First-principles data

When a Cd_{Zn} center (10-fold site) in ZrCu2Zn10 intermetallic (space group P-1) (substituted fraction x = 1/20) is calculated with LDA (remark: doubtful: it includes the strain energy of another functional's geometry), the substitution energy is 1.02 eV.
We ran r²SCAN on the (100) surface of Ti4Mo3 (space group C2/m) (9.5 Å film) and found that its surface energy is 2.64 J/m2.
When the (11-20) surface of In3AlAs2Sb2 (space group P3m1) (6.6 Å film) is calculated with r²SCAN, the mean distance to the nearest neighbour is 2.631 Å, the distance between the film's outermost nuclei is 5.216 Å and the shortest distance between two atoms is 2.409 Å.
We ran PBEsol+DMFT on a Re_{Ti} center in rock-salt titanium nitride (substituted fraction x = 1/16) and found that its largest lasting moment of a d shell in the paramagnet is 0.123 μB and its largest instantaneous moment of a d shell is 1.426 μB.